HfZr2Co3(10-10) (P-3m1), 7.7 Å film / PBEsol+DMFT / largest lasting moment of a d shell in the paramagnet 0.406 μB / largest instantaneous moment of a d shell 1.483 μB / mass enhancement of the quasiparticles 1.324
Sr2CoMoO6 (I4/m), Ca substituting for Sr, 1 in 6 / PBEsol+DMFT (remark: not the ground state) / largest lasting moment of a d shell in the paramagnet 2.805 μB / largest instantaneous moment of a d shell 2.851 μB
Fe2Pd5Au (Pbam) / PBEsol+DMFT / largest lasting moment of a d shell in the paramagnet 3.019 μB / largest instantaneous moment of a d shell 3.119 μB
Sr3NbFe2O9 (P-3m1), neutral antisite Nb on the Sr sublattice (NbSr) (site 2 of 2), 45-atom cell / PBEsol+DMFT / largest lasting moment of a d shell in the paramagnet 4.640 μB / largest instantaneous moment of a d shell 4.673 μB
Cr2HfZrN4 (R3m), W substitutional on Cr (WCr) (site 1 of 2), 1 in 8 / PBEsol+DMFT / largest lasting moment of a d shell in the paramagnet 2.587 μB / largest instantaneous moment of a d shell 2.861 μB
TaNb2O6 (P42/mnm), (001) surface, 13.1 Å film / PBEsol+DMFT / largest lasting moment of a d shell in the paramagnet 0.330 μB / largest instantaneous moment of a d shell 1.468 μB / mass enhancement of the quasiparticles 1.344
KMnCl3 (P-1), Cr substitutional on Mn (CrMn), 1 in 6 / PBEsol+DMFT / largest lasting moment of a d shell in the paramagnet 4.852 μB / largest instantaneous moment of a d shell 4.867 μB
Ti8N3O2(110) (C2/m), 5.0 Å film / PBEsol+DMFT / largest lasting moment of a d shell in the paramagnet 0.405 μB / largest instantaneous moment of a d shell 1.633 μB / mass enhancement of the quasiparticles 1.284
Ti2Mn2Co2GaAl (P-4m2), neutral antisite Co on the Ti sublattice (CoTi) (site 2 of 2), 32-atom cell / PBEsol+DMFT / largest lasting moment of a d shell in the paramagnet 2.107 μB / largest instantaneous moment of a d shell 2.732 μB
Ru3Co(10-10) (P63/mmc), 4.6 Å film / PBEsol+DMFT / largest lasting moment of a d shell in the paramagnet 0.546 μB / largest instantaneous moment of a d shell 1.624 μB / mass enhancement of the quasiparticles 1.477
ilmenite-type MgTiO3(10-11), 4.2 Å film / PBEsol+DMFT / largest lasting moment of a d shell in the paramagnet 0.000 μB / largest instantaneous moment of a d shell 1.164 μB
L12 TiAl3(111), 4.6 Å film / PBEsol+DMFT / largest lasting moment of a d shell in the paramagnet 0.408 μB / largest instantaneous moment of a d shell 1.691 μB
ZrFe3B2 (P6/mmm) / PBEsol+DMFT / largest lasting moment of a d shell in the paramagnet 0.524 μB / largest instantaneous moment of a d shell 1.793 μB
CuAl2O4 (I41/amd), Be substitutional on Al (BeAl), 1 in 8 / PBEsol+DMFT / largest lasting moment of a d shell in the paramagnet 0.904 μB / largest instantaneous moment of a d shell 1.036 μB
beta-MgMoO4 (C2/m), Pd substituting for Mg (site 1 of 2), 1 in 4 / PBEsol+DMFT / largest lasting moment of a d shell in the paramagnet 1.572 μB / largest instantaneous moment of a d shell 1.699 μB
Pt6Ni2Al (C2/m) / PBEsol+DMFT / largest lasting moment of a d shell in the paramagnet 0.400 μB / largest instantaneous moment of a d shell 1.052 μB / mass enhancement of the quasiparticles 1.585
FeCo2PdNi4 (P-4m2), neutral vacancy on the Pd sublattice (VPd), 32-atom cell / PBEsol+DMFT / largest lasting moment of a d shell in the paramagnet 2.468 μB / largest instantaneous moment of a d shell 2.722 μB
Sc2Mn2CSi2 (I4/mmm), (100) surface, 9.4 Å film / PBEsol+DMFT / largest lasting moment of a d shell in the paramagnet 2.400 μB / largest instantaneous moment of a d shell 2.847 μB
V6AuSi (Pm-3), neutral antisite Au on the vanadium sublattice (Au_V), 32-atom cell / PBEsol+DMFT / largest lasting moment of a d shell in the paramagnet 0.441 μB / largest instantaneous moment of a d shell 1.945 μB
Hf4ZrCo5 (P4/mmm) / PBEsol+DMFT / largest lasting moment of a d shell in the paramagnet 0.510 μB / largest instantaneous moment of a d shell 1.502 μB / mass enhancement of the quasiparticles 1.677
HfTi2O, (100) film, about 9 Å thick (on the ordered crystal's own axes) / PBEsol+DMFT / largest lasting moment of a d shell in the paramagnet 0.284 μB / largest instantaneous moment of a d shell 1.604 μB / mass enhancement of the quasiparticles 1.231
FeNi6Ga (P4/mmm) / PBEsol+DMFT / largest lasting moment of a d shell in the paramagnet 2.532 μB / largest instantaneous moment of a d shell 2.762 μB
Nb4W3 (C2/m) / PBEsol+DMFT / largest lasting moment of a d shell in the paramagnet 0.058 μB / largest instantaneous moment of a d shell 1.713 μB / mass enhancement of the quasiparticles 1.049
LaYFe2CGe2 (Cm), (010) surface, 6.0 Å film / PBEsol+DMFT / largest lasting moment of a d shell in the paramagnet 1.002 μB / largest instantaneous moment of a d shell 1.950 μB / mass enhancement of the quasiparticles 1.737
IrRh2Ni5 (I4/mmm) / PBEsol+DMFT / largest lasting moment of a d shell in the paramagnet 0.373 μB / largest instantaneous moment of a d shell 1.248 μB
YNbO4 (P2/c), neutral Nb interstitial (Nb_i), 24-atom cell / PBEsol+DMFT / largest lasting moment of a d shell in the paramagnet 0.495 μB / largest instantaneous moment of a d shell 1.548 μB
Co6PdNi (P3m1), Cu substituting for Co (site 5 of 6), 16.7% Cu / PBEsol+DMFT / largest lasting moment of a d shell in the paramagnet 1.276 μB / largest instantaneous moment of a d shell 1.775 μB
NiPt, (001)-oriented film, about 8 Å thick, with Ru for the outermost Ni / PBEsol+DMFT / largest lasting moment of a d shell in the paramagnet 0.697 μB / largest instantaneous moment of a d shell 1.744 μB / mass enhancement of the quasiparticles 1.516
HfCoPt2(100) (I4/mmm), 5.8 Å film / PBEsol+DMFT / largest lasting moment of a d shell in the paramagnet 1.774 μB / largest instantaneous moment of a d shell 1.926 μB
Pt4Pd7Ni (P-3m1) / PBEsol+DMFT / largest lasting moment of a d shell in the paramagnet 0.666 μB / largest instantaneous moment of a d shell 1.072 μB
pyrite PtN2, Cr substitutional on Pt (CrPt), 1 in 8 / PBEsol+DMFT / largest lasting moment of a d shell in the paramagnet 3.104 μB / largest instantaneous moment of a d shell 3.313 μB
CrNi3Te4 (P-43m), neutral vacancy on the Cr sublattice (VCr), 32-atom cell / PBEsol+DMFT / largest lasting moment of a d shell in the paramagnet 0.742 μB / largest instantaneous moment of a d shell 2.301 μB